Computed values

Calculations on Al₄TeSeS₂ (R3m) (pressure: 1 GPa) with HSE06+D3(BJ) (remark: without LO-TO splitting) yield a highest zone-center phonon frequency of 492 cm⁻¹.
With PBEsol, we obtain for GeSi₅C₂ (Amm2) (pressure: 1.5 GPa) a lowest optical phonon at the zone centre (negative if imaginary) of 68.21 cm⁻¹.
With r²SCAN, we obtain for AlSc₆N₇ (Immm) (biaxially strained by +1.6% in the (001) plane) a volume of 11.3 Å³ per atom.
Calculations on SrZn2P2 (P-3m1) with PET-MAD-S 1.6 (machine-learned potential) yield a mean lattice thermal conductivity at 300 K of 9.077 W/(m K), a lattice thermal conductivity across the c axis at 300 K of 9.851 W/(m K), a lattice thermal conductivity along the c axis at 300 K of 7.529 W/(m K) and a mean lattice thermal conductivity at 300 K with a single isotope of each element of 9.633 W/(m K).
Calculations on TiBaP₂ (R3̄m) with PET-OMat-S (machine-learned potential) yield an elastic constant C44 of 54.57 GPa, a Poisson's ratio (Hill average) of 0.264, a longitudinal speed of sound in a polycrystal of 5.212 km/s, a transverse speed of sound in a polycrystal of 2.950 km/s and an elastic Debye temperature of 343.5 K.
With PET-OMAD-S (machine-learned potential), we obtain for Bi₂Zn₄IBr (I4̄) a volume of 30.4 Å³ per atom.
With LDA, we obtain for Sc₂GeTe (R3m) a formation energy of -1.04 eV per atom.
With DD-r²SCANH, we obtain for CaPbTe2 (R-3m) a theoretical band gap of 2.27 eV.